First-principles data

compound  symmetry  case  method  remark  result  experiment
Sc2Pd  #227  Ag substitutional on Pd (Ag_Pd), 1 in 8  AM05  doubtful: it includes the strain energy of another functional's geometry  substitutional energy 1.3 eV  -
GeI2 (germanium(II) iodide)  #186  free-standing 2D crystal, 2 layers  MS0  -  effective mass of electrons 0.24 m₀  -
ordered Ta0.75Nb0.25Se2  #164  -  vdW-DF-cx  doubtful: it includes the strain energy of another functional's geometry  excess enthalpy over a mechanical mixture of P-3m1 TaSe2 and P-3m1 NbSe2 -0.901 meV/atom  -
SrIn2N2  #194  (11-20) slab, 3.5 Å film  DFT (LDA)  -  E_vac − E_CBM 2.3 eV  -
CaSeO3 (calcium selenite)  #14  Sb substitutional on Se (Sb_Se), 1 in 8  TM  doubtful: it includes the strain energy of another functional's geometry  substitutional energy 0.3 eV  -
In5AlAs3Sb3  #6  neutral antisite In on the As sublattice (In_As) (site 1 of 3), 24-atom cell, from the pure elements  PET-OMat-S (machine-learned potential)  -  formation energy 1.5 eV  -
Mg2Pt9Sn  #123  -  DFT (LDA)  -  DOS near EF (about ±0.4 eV) 0.690 states/eV per atom  -
galena (PbS)  Fm-3m  (110) surface, 8.3 Å film  DFT (PBEsol)  -  VBM depth below vacuum 4.6 eV  PbS (Fm-3m): ionisation energy 5 eV (photoemission threshold)
Nb4Mn4Ni4AlGa3  #215  -  DFT (r2SCAN)  -  mass density 8.389 g/cc; mean NN distance 2.572 Å; unit cell dimension a 5.947 Å; mean Al–neighbor distance (8 nearest neighbors) 2.569 Å; mean Ga–neighbor distance (8 nearest neighbors) 2.577 Å  -
Mg3ZnSn2O8  #44  neutral vacant O site (Va_O) (next to 2 Mg, 1 Sn and 1 Zn), 28-atom cell, from the pure elements  hybrid DFT (HSE06)  doubtful: it includes the strain energy of another functional's geometry  formation energy 4.7 eV  -
Cu2CdGeSe4 (copper cadmium germanium selenide)  #7  Ag substitutional on Cd (Ag_Cd), 1 in 4  hybrid DFT (HSE06)  -  substitutional energy 1.6 eV  -
Ba3Pt4Sn4  #217  Sb substitutional on Sn (Sb_Sn), 12.5% Sb  BEEF-vdW  -  DOS near EF (about ±0.4 eV) 0.603 states/eV per atom  -
Pt7Ag  Fm-3m  neutral Ag vacancy, 32-atom cell  TASK  -  DOS near EF (about ±0.4 eV) 1.099 states/eV per atom  -
MnFe2PdNi2  -  (110)-oriented slab, about 7 Å thick, with Co for the outermost Mn  hybrid DFT (HSE06)  -  net spin moment 1.9 μ_B/atom  -
Sr2Au3Bi  #69  -  hybrid DFT (HSE06)  -  DOS near EF (about ±0.4 eV) 0.242 states/eV per atom  -
Cd2Hg3S2Te3  #160  (11-20) slab, 4.4 Å film  HISS  doubtful: it includes the strain energy of another functional's geometry  specific surface energy 0.1 J m-2  -